Pd8Ga2Ge [Immm, orthorhombic], (010)-oriented surface, 10.5 Å thick film by GGA-PBEsol => near-Fermi-level density of states (DOS, window half-width ≈ 0.2 eV) 0.448 states/eV per atom
MnP-type IrSi, (010)-oriented surface, 8.1 Å thick film by r2SCAN+SOC (remark: doubtful: it includes the strain energy of another functional's geometry) => γ_surf 2.05 J m-2
GaSn2Sb [I-42d, tetragonal], (110)-oriented surface, 4.5 Å thick film by HSEsol => vacuum work function 4.38 eV
TiW2NbO8, (010)-oriented film, thickness ≈ 10 Å, indices referred to the ordered cell by optPBE-vdW => near-Fermi-level density of states (DOS, window half-width ≈ 0.2 eV) 0.587 states/eV per atom
SrBi2O6 [P63/mcm], (10-11) surface, 8.8 Å film by EV93 => theoretical min. direct gap 1.236 eV
BaNiSnGe2 [Fmm2, orthorhombic] by PBEsol+DMFT => largest lasting magnetic moment of any d shell in the paramagnetic regime 0.046 μ_B, max. d-shell μ_inst 0.973 μ_B, quasiparticle mass renormalisation 1.117
Cs2PdTe2 [Pbam, orthorhombic], substitutional Ga impurity at the Pd site (Ga_Pd), sublattice concentration 1/8 by GGA-PBEsol (remark: doubtful: it relaxed to a cell whose proportions differ from the given one's by over 8%) => substitutional energy 1.23 eV
MoRuGe [P-6m2] by rev-vdW-DF2 => near-Fermi-level density of states (DOS, window half-width ≈ 0.2 eV) 0.379 states/eV per atom, mean magnitude of the group velocity on the Fermi surface 5.186 10⁵ m/s
BaSrSnGeN4 [I-4, tetragonal] by r²SCAN => mass per unit volume 5.925 g cm⁻³, average nearest-neighbor distance ⟨dNN⟩ 2.110 Å, unit-cell edge length a 5.879 Å, c lattice constant 7.660 Å, average bond length from Sn to its 4 closest atoms 2.072 Å, average bond length from Ge to its 4 closest atoms 1.891 Å
Zr6RuTe2 [P31m, trigonal], substitutional S impurity at the Te site (S_Te), sublattice concentration 1/6 by rev-vdW-DF2 (remark: doubtful: it includes the strain energy of another functional's geometry) => substitutional energy -0.88 eV
MgY2Au [P4/mmm] by HSE => theoretical band gap 0.00 eV
HfZrIr6 [P4/mmm, tetragonal], substitutional vanadium impurity at the Zr site, sublattice concentration 1/4 by r2SCAN+SOC => near-Fermi-level density of states (DOS, window half-width ≈ 0.4 eV) 0.649 states/eV per atom